Q: What does r2SCAN meta-GGA give for an O atom (bonded to 3 In and 1 Ga; to 2 In and 1 Ga without the defect; 3.18 Å from the defect) at an O vacancy holding one H (charge +1; as H on metal; the missing O was bonded to 3 In; nearest metals In at 2.1 Å, In at 2.3 Å, In at 2.4 Å, In at 2.9 Å and Zn at 3.2 Å) in amorphous mixed oxide of indium, gallium and zinc in the atomic proportions 10:1:1 (remark: such values missed their lab check; a learned potential made the glass; the sign means little, as η is near 1)?
A: The ¹⁷O quadrupole coupling constant (C_Q) is -4.31 MHz and the electric field gradient asymmetry parameter is 0.98.

Q: What does ωB97X-D3(BJ) give for gaseous SnH(NH2)⁺ (doublet, cation of: amidohydridotin)?
A: The q_Hirshfeld(Sn) is 0.91 e, the charge from Hirshfeld population analysis on the lone H bound to the central Sn is 0.04 e, the total Hirshfeld charge of the coordinated NH2 group is 0.05 e, the Hirshfeld spin density on Sn is 0.72, the integrated spin density on the monoatomic H ligand of the central Sn (Hirshfeld partitioning) is 0.20 and the Hirshfeld-integrated spin density on the amide (NH2) ligand is 0.08.

Q: What does DFT (PBEsol) give for interstitial Cu in BN [F-43m] (charge -1) (remark: from a small supercell, whose images affect the defect strongly)?
A: The nearest-neighbor Cu–B distance is 1.72 angstrom, the radial force constant of the shortest Cu–B pair is 23.6 eV/Å², the nearest-neighbor Cu–N distance is 1.76 angstrom, the radial force constant of the shortest Cu–N pair is 24.6 eV/Å², the Cu–N distance (2nd to 3rd nearest N atoms) is 1.81 angstrom and the radial force constant k_r between Cu and each of the 2nd to 3rd closest neighbouring N atoms is 17.3 eV/Å².

Q: What does r²SCAN ΔSCF on r²SCAN+rVV10 geometries give for an O atom (bonded to H and O; donating an H bond to N) of intact adsorbed H2O2 on bare TiN(100) (coverage 0.86 per nm²) (remark: its lab check passed, but had no case like this; at best metastable, as a reacted form is lower)?
A: The BE(O 1s) relative to the Fermi edge with single-line experimental calibration is 532.25 eV.

Task: estimate the LDA on r²SCAN+rVV10 geometries result for a t-ZrO2 (112) slab in vacuum (P42/nmc, 8 cation layers) (hkl in the 3.6 × 3.6 × 5.2 Å cell setting, 1 H2O/37 Å² adsorbed on each face) (remark: the same calculation in r2SCAN+rVV10 missed its lab check; it may have no barrier to the lower form; only metastable).
Answer: surface energy per unit area (mean of both faces, relative to the crystal and free H2O at 0 K) 0.77 J/m^2 and ΔE per adsorbed H2O with respect to the clean film (negative when adsorption is favored) -2.377 eV

Task: estimate the r2SCAN meta-GGA result for an In atom (bonded to 6 O; 2.95 Å from the defect) at an O vacancy holding two H (charge +2; as one H on metal and a hydroxyl; the missing O was bonded to 3 In and 1 Ga; nearest metals Ga at 1.9 Å, In at 2.3 Å, In at 2.4 Å, In at 2.6 Å and In at 3.5 Å) in reduced-density amorphous InGaZnO4 (ρ = 5.53 g cm⁻³) (remark: not checked against measurements; a learned potential made the glass; includes a lasting rearrangement of the glass; without the cell's charged background, about 0.2 eV higher per unit of positive charge; with the core hole its sign may differ).
Answer: In 1s binding energy shift in the initial-state approximation, relative to the In mean in the pristine film -0.11 eV and In 1s binding energy shift in the initial-state approximation, relative to the same atom without the defect 0.14 eV

Q: What does ωB97M-V/SMD//B3LYP-D4 with no outer waters give for [SiF6]2- in aqueous media (octahedral, S = 0)?
A: The Si IAO atomic charge is 2.02 e and the average intrinsic atomic orbital (IAO) charge per F ligand is -0.67 e.

Task: estimate the HISS result for interstitial O in amorphous In-Ga-Zn oxide (In:Ga:Zn = 4:2:3) (at a site where it rests at charge 0 as a peroxide ion, with O bonded to Ga at 1.96 Å, Zn at 2.07 Å, and O bonded to Zn at 2.19 Å, In at 2.29 Å, In at 2.37 Å) (remark: a learned potential made the glass; not checked against measurements, and a related check on crystals missed; a single hole may be bound too weakly; one site in one model).
Answer: (0/−1) thermodynamic transition level below the conduction band edge -0.03 eV, (−1/−2) thermodynamic transition level below the conduction band edge 1.67 eV, (0/−1) thermodynamic transition level above the valence band edge 3.22 eV and (−1/−2) thermodynamic transition level above the valence band edge 1.52 eV

Q: What does r²SCAN+rVV10 give for tricarbonyl(trimethylenemethane)ruthenium adsorbed on amorphous SiO2 with 4.1 Si-CH3 groups/nm² (1.45 nm² surface unit cell) (remark: one patch of a glass that a learned potential made; the slab may have a lower form)?
A: The change in the cell's dipole moment on adsorption (positive if its positive end points outward) is -0.02 e Å, the ZPE correction to the adsorption energy is 0.01 eV and the molar entropy of adsorption (harmonic) at 250 °C and 1 bar is -170 J/(mol K).

Q: What does HSE06 ΔSCF on r²SCAN+rVV10 geometries give for a C atom (in C12H30HfN3; bonded to 2 H, N and C; one of 6 alike) of the adsorbed product of the step N-H* + Hf(NEt2)4 → N-Hf(NEt2)3* + HNEt2 on β-Si3N4 (0001) facet functionalized with NH2 at 6.0/nm² and NH at 6.0/nm² (adsorbed at an areal density of 0.67/nm²) (remark: its lab check passed, but had no case like this; the product may have lower forms)?
A: The carbon 1s ionisation energy referred to the adsorbate-free surface's vacuum level after calibration against a single measured line is 289.43 eV.

Q: What does binary-encounter-Bethe (BEB) theory on Hartree-Fock orbitals with an ωB97M-V threshold give for gaseous Y(OH)2 (name: dihydroxoyttrium) (remark: not checked against measurements; Hartree-Fock's electronic state may differ from DFT's)?
A: The electron collisional ionisation rate coefficient in a Maxwellian plasma with kT_e = 2 eV is 2.5e-15 m³/s, the electron collisional ionisation rate coefficient in a Maxwellian plasma with kT_e = 3 eV is 8.6e-15 m³/s, the electron collisional ionisation rate coefficient in a Maxwellian plasma with kT_e = 5 eV is 2.8e-14 m³/s and the electron collisional ionisation rate coefficient in a Maxwellian plasma with kT_e = 10 eV is 8.6e-14 m³/s.

Task: estimate the optB88-vdW//rev-vdW-DF2 result for CHC on W(110) (1.14 nm² surface supercell).
Answer: mean reaction energy per adsorbate for forming the adlayer from CH4(g) and H2(g), at 0.9 nm⁻² 0.81 eV, mean reaction energy per adsorbate for forming the adlayer from CH4(g) and H2(g), at 1.8 nm⁻² 0.79 eV, mean reaction energy per adsorbate for forming the adlayer from CH4(g) and H2(g), at 2.6 nm⁻² 0.75 eV, mean reaction energy per adsorbate for forming the adlayer from CH4(g) and H2(g), at 3.5 nm⁻² 0.75 eV, mean reaction energy per adsorbate for forming the adlayer from CH4(g) and H2(g), at 4.4 nm⁻² 0.91 eV and mean reaction energy per adsorbate for forming the adlayer from CH4(g) and H2(g), at 5.3 nm⁻² 1.03 eV

Task: estimate the ωB97M-V/SMD//B3LYP-D4 result for the first intermediate in the aqueous cleavage of the Si-O bond of Si(OH)2F-OSi(OH)3 (a cluster model of SiO2) by NH2OH (by its O) (3 further explicit waters, etchant at 1 mol/L, associative path; at this point: adduct).
Answer: Wiberg bond index (WBI) for the Si-O bond to the departing group 0.67, IAO charge on the central Si atom 1.92 e and leaving O atom charge (IAO) -1.03 e

Q: What does LAK give for O on N's site in a stack of amorphous HfO2 and amorphous SiO2 between TiN(001) electrodes with 1.7 more O per nm² (in the electrode's outer plane at interface 1 (with the amorphous HfO2), at a site bonded to 5 Ti, 8.6×10¹³ per cm²) (remark: one site in one model)?
A: The Bader charge on O is -1.41 e.

Task: estimate the DFT-LDA result for wurtzite-structure Al0.75Sc0.25N with 6.25% cation-site occupancy by germanium and 2.08% charge-compensating metal-site vacancies (single-domain, fully relaxed Al32Sc12Ge3N48 supercell, one special quasi-random structure) (remark: the same calculation in r2SCAN+rVV10 missed its lab check).
Answer: piezoelectric strain constant d33 16.9 pm/V, piezoelectric strain constant d31 -5.8 pm/V, piezoelectric strain constant d15 -3.3 pm/V and d33,f (clamped film, along c) 10.56 pm/V

Q: What does r²SCAN+rVV10 give for the reaction Zn-O + H2O → Zn-OH + H-O of one molecule with one Zn-O bond in non-crystalline Zn2SiO4 (single 1.93 Å bond chosen for low E_TS, 4 O around the attacked Zn, 1 Si and 2 Zn around the leaving O, whose other bonds make 107° and 117° with this one) (remark: barely checked against measurements; a learned potential made the glass; other bonds change too; probably about 0.2 eV too low, to judge by coupled cluster on molecules; the search is unsure in glasses with a metal; includes the molecule's move from another atom, where it may react more easily; the attacked bond doesn't fully break)?
A: The barrier height from the molecule's lowest-energy configuration adjacent to the bond is 0.27 eV.

Q: What does HSE06 at r²SCAN's lattice give for the nitrogen-magnesium pair (N_C–Mg_C) in diamond (C) (trigonal C_3v center, charge q = +1)?
A: The average distance between the defect N atom and 3 neighboring C atoms is 1.484 angstrom.

Task: estimate the B2GP-PLYP-D3(BJ)//ωB97X-D3(BJ) result for gaseous HfCpH2 (name: (cyclopentadienyl)dihydridohafnium) (remark: not checked against measurements; a ground state's spin is unsure).
Answer: adiabatic electron affinity EA_ad 0.43 eV and VDE of the anion 0.54 eV

Task: estimate the transition-state theory on optB88-vdW//r²SCAN+rVV10 result for the reaction Hf(NMe2)4 → C8H23HfN4* + H* (by C-H scission; Hf(NMe2)4 = tetrakis(dimethylamido)hafnium) at a full inhibitor layer of aniline (bound by aniline → C6H6N* + ½ H2; 4.3 per nm²) on clean NiAl(110) (0.92 nm² surface unit cell, gas-phase pressure of 10 Pa) (remark: not checked against measurements; a higher saddle may lie on the way; an unconfirmed saddle; the inhibitors move aside, over an unknown barrier; with estimated vibrations).
Answer: log10 of net reaction events per site per second at 150 °C, disregarding competing reactions -31.8, log10 of net reaction events per site per second at 250 °C, disregarding competing reactions -27.0 and log10 of net reaction events per site per second at 350 °C, disregarding competing reactions -23.7

Task: estimate the HSE06 hybrid DFT result for boron at the selenium position (B_Se) in GeAsSe [Pnna].
Answer: full width at half maximum of the emission band at 300 K for hole capture at charge -1 0.25 eV

Task: estimate the DD-PBE0 result for the O2 interstitial in amorphous Ga-Zn oxide with a cation ratio of Ga:Zn = 1:2 (site: beside a void, form at q = 0: triplet O2, metal bonds: none on either O, E_C − E_F = 0 eV, reference: O2(g)) (remark: a learned potential made the glass; not checked against measurements, and a related check on crystals missed; without dispersion; one site in one model).
Answer: E^f (q = 0) 0.30 eV

Task: estimate the DFT (PBEsol) result for layered hexagonal phase of GaN containing magnesium at 16.7% and hafnium at 16.7% of the cation sites, constrained to stay flat (0 GPa, Ga32Mg8Hf8N48 quasirandom supercell, single configuration) (remark: not checked against measurements).
Answer: energy relative to the wurtzite phase 214.7 meV per formula unit

Task: estimate the RPBE at r²SCAN's lattice result for the oxygen-nitrogen pair (O_N–N_O) in Si2N2O [Cmc2_1] (q = -2, point group C1) (remark: the structure may be metastable in r2SCAN).
Answer: average distance between the defect O atom and 2 neighboring Si atoms 1.826 angstrom

Task: estimate the ωB97X-D3(BJ) result for gaseous PbS (name: lead monosulfide).
Answer: q_Hirshfeld(Pb) 0.41 e and q_Hirshfeld(S) -0.41 e

Task: estimate the r2SCAN meta-GGA result for an O atom (bonded to 4 Zn; 3.90 Å from the defect) at an O vacancy (charge 0; the missing O was bonded to 4 Zn; nearest metals Zn at 1.5 Å, Zn at 1.6 Å, Zn at 2.3 Å, Zn at 2.4 Å and Zn at 3.6 Å) in amorphous gallium zinc oxide with an atomic Ga:Zn ratio of 1:5 (remark: not checked against measurements; a learned potential made the glass; with the core hole its sign may differ).
Answer: O 1s binding energy shift in the initial-state approximation, relative to the O mean in the pristine film 0.35 eV and O 1s binding energy shift in the initial-state approximation, relative to the same atom without the defect 0.01 eV

Q: What does B2GP-PLYP-D3(BJ)//ωB97X-D3(BJ) give for the gas-phase ion-pair formation e⁻ + BH2(iPr) → BH2⁻ + iPr⁺ + e⁻ (remark: not checked against measurements; a ground state's spin is unsure)?
A: The thermodynamic threshold (T = 0 K) is 11.25 eV.

Task: estimate the PBEsol ΔSCF on r²SCAN geometries result for the oxygen-chlorine pair (O_i–Cl_C) in 4H-SiC (4H polytype, charge +1, on the C site with 4 Si at 1.89 Å, atom: Si with 3 C at 1.84 Å and 1 Cl at 2.10 Å, 2.1 Å from the defect) (remark: such values missed their lab check; the frozen core may make Si's shifts 10 to 20% too large).
Answer: ΔE_B(Si 2p) relative to the same site in the perfect lattice 1.23 eV and Si 2p binding energy minus its site-averaged value in the defect-free lattice 1.21 eV

Q: What does scalar-relativistic PBE0 give for a neutral Pt atom interacting with a neutral Pb atom in vacuum (lowest electronic state found, classical scattering, repulsive part of the potential, vs. center-of-mass energy) (remark: not checked against measurements)?
A: The momentum transfer cross-section σ_mt at a collision energy of 100 eV is 6.11 Å², the momentum transfer cross-section σ_mt at a collision energy of 300 eV is 4.09 Å², the momentum transfer cross-section σ_mt at a collision energy of 1000 eV is 2.41 Å² and the momentum transfer cross-section σ_mt at a collision energy of 3000 eV is 1.39 Å².

Task: estimate the ωB97M-V/C-PCM//B3LYP-D4 result for the aqueous cleavage of the Si-N bond of SiF2-NH in the ring SiF2NH(SiH2NH)2 (a cluster model of silicon nitride) by HF (3 further explicit waters, etchant at 1 mol/L, associative path) (remark: this method missed its lab check; the change with temperature is unreliable; ωB97M-V's Si-N barriers are far below those from measured etch rates).
Answer: decadic logarithm of the Eyring–Polanyi rate per bond in s⁻¹ at 80 °C with etchant at 1 mol dm⁻³ 2.9

Task: estimate the B2GP-PLYP-D3(BJ)//ωB97X-D3(BJ) result for the gas-phase EI fragmentation RuI2(CO) + e⁻ → [RuI(CO)]⁺ + I + 2e⁻ (remark: not checked against measurements; includes a large, rough spin-orbit shift).
Answer: thermodynamic threshold (T = 0 K) 10.60 eV

Q: What does transition-state theory on optB88-vdW//r²SCAN+rVV10 (no better than guessing on published processes) give for the initial uptake of bis(tert-butylimido)bis(dimethylamido)molybdenum after the inhibitor pyridine (100 Pa; a full layer wherever it stays) on pristine TiN(100) against an amorphous SiO2 surface carrying 4.1 OH groups per nm² (at 10 Pa precursor) (remark: r2SCAN+rVV10 missed its lab check on sticking probabilities; first steps on ideal surfaces, not a film's selectivity; one patch of a glass that a learned potential made; the slab has a lower form; this approach missed its lab check on selectivity; uptake on SiO2 may be too high; uptake on TiN(100) may be too low)?
A: The log10 of the uptake rate ratio, TiN(100) versus SiO2, 150 °C is -50.0, the log10 of the uptake rate ratio, TiN(100) versus SiO2, 250 °C is -42.6 and the log10 of the uptake rate ratio, TiN(100) versus SiO2, 350 °C is -37.5.

Q: What does B3LYP-D4/C-PCM give for the aqueous cleavage of the Si-H bond of SiH(SiH3)2-H (a cluster model of silicon) by OH⁻ with N(CH3)4⁺ (microsolvated by 3 additional H2O, c(preassociated etchant) = 1 mol/L, associative path) (remark: this method missed its lab check; rough, as its top isn't a saddle)?
A: The free energy difference at 25 °C between the two points that fix the ωB97M-V barrier (upper minus lower) is 88.6 kJ/mol.